First-principles data

[RPBE] one adsorbed Fe atom on an W(100) substrate (remark: the same calculation in r2SCAN+rVV10 missed its lab check on metal adatoms): energy of adsorption from the free atom (negative for stable adsorption) = -4.353 eV